Computed values

[DFT-r2SCAN] NbO2 (space group C2, No. 5): optical dielectric constant (real part, 633 nm) = 5.1, imaginary part of the dielectric function at 633 nm = 4.1
[DFT-r2SCAN] Mg8RuAg2 (space group Immm): optical dielectric constant (real part, 633 nm) = -6.0, imaginary part of the dielectric function at 633 nm = 25
[DFT-r2SCAN] Hf2WAl (space group P4/mmm): optical dielectric constant (real part, 633 nm) = 11, imaginary part of the dielectric function at 633 nm = 19
[DFT-r2SCAN] ordered Hf0.2Ti0.8Fe (space group P4/mmm, No. 123): optical dielectric constant (real part, 633 nm) = 21, imaginary part of the dielectric function at 633 nm = 37
[DFT-r2SCAN] Y2IrPtAl4 (space group Amm2, No. 38): optical dielectric constant (real part, 633 nm) = -2.1, imaginary part of the dielectric function at 633 nm = 22
[DFT-r2SCAN] SrCaMgAl (space group F-43m, No. 216): optical dielectric constant (real part, 633 nm) = -3.7, imaginary part of the dielectric function at 633 nm = 21
[DFT-r2SCAN] Ti2NbCu (space group P4/mmm, No. 123): optical dielectric constant (real part, 633 nm) = -4.2, imaginary part of the dielectric function at 633 nm = 25
[DFT-r2SCAN] Sr2Ag4Sn3Bi (space group P-4m2, No. 115): optical dielectric constant (real part, 633 nm) = -3.9, imaginary part of the dielectric function at 633 nm = 7.1
[DFT-r2SCAN] LaCu4Ag (space group F-43m, No. 216): optical dielectric constant (real part, 633 nm) = -1.9, imaginary part of the dielectric function at 633 nm = 22
[DFT-r2SCAN] Mg2ZrPt9 (space group P4/mmm, No. 123): optical dielectric constant (real part, 633 nm) = 11, imaginary part of the dielectric function at 633 nm = 29
[DFT-r2SCAN] La2Rh5Cu5 (space group Pmmm, No. 47): optical dielectric constant (real part, 633 nm) = -8.5, imaginary part of the dielectric function at 633 nm = 24
[DFT-r2SCAN] Pd8AuAs2 (space group C2/m): optical dielectric constant (real part, 633 nm) = -4.5, imaginary part of the dielectric function at 633 nm = 18
[DFT-r2SCAN] TaCoAl (space group P-62m, No. 189): optical dielectric constant (real part, 633 nm) = 7.8, imaginary part of the dielectric function at 633 nm = 31
[DFT-r2SCAN] Mg2Rh5B2As (space group P4/mbm, No. 127): optical dielectric constant (real part, 633 nm) = 4.2, imaginary part of the dielectric function at 633 nm = 19
[DFT-r2SCAN] MnNiAl2 (space group P4/mmm, No. 123): optical dielectric constant (real part, 633 nm) = 3.6, imaginary part of the dielectric function at 633 nm = 12
[DFT-r2SCAN] BaAg2In4 (space group Cmmm, No. 65): optical dielectric constant (real part, 633 nm) = -18, imaginary part of the dielectric function at 633 nm = 22
[DFT-r2SCAN] Pd15AuSn4 (space group P4/mmm): optical dielectric constant (real part, 633 nm) = -7.3, imaginary part of the dielectric function at 633 nm = 28
[DFT-r2SCAN] LaPtGa (space group P63/mmc): optical dielectric constant (real part, 633 nm) = -6.7, imaginary part of the dielectric function at 633 nm = 8.5
[DFT-r2SCAN] Ba3Ag4Zn2 (space group C2/m, No. 12): optical dielectric constant (real part, 633 nm) = -9.1, imaginary part of the dielectric function at 633 nm = 11
[DFT-r2SCAN] Sr2Ca6P (space group Fm-3m, No. 225): optical dielectric constant (real part, 633 nm) = -3.6, imaginary part of the dielectric function at 633 nm = 6.2
[DFT-r2SCAN] TaCuGa (space group Amm2): optical dielectric constant (real part, 633 nm) = -3.2, imaginary part of the dielectric function at 633 nm = 22
[DFT-r2SCAN] Ba2Ga4AlGe3 (space group P-4m2, No. 115): optical dielectric constant (real part, 633 nm) = 5.0, imaginary part of the dielectric function at 633 nm = 23
[DFT-r2SCAN] Y2ScZn (space group Imm2, No. 44): optical dielectric constant (real part, 633 nm) = 0.72, imaginary part of the dielectric function at 633 nm = 16
[DFT-r2SCAN] IrPdAl4 (space group C2/m, No. 12): optical dielectric constant (real part, 633 nm) = 10, imaginary part of the dielectric function at 633 nm = 18